DFT results

hexagonal La2O3 (P-3m1), Ge on La's site next to Ge on La's site, charge +1, spin 1/2, about C1 symmetry, nucleus: La with 7 O at 2.31 to 3.03 Å, 4.89 Å from the atom with the most spin by HSE06 (remark: this charge is never the stable one; the isotropic part lacks core polarization) => principal ¹³⁹La hyperfine value (smallest in size) 10.6 MHz, principal ¹³⁹La hyperfine value (middle in size) 10.7 MHz, principal ¹³⁹La hyperfine value (largest in size) 17.8 MHz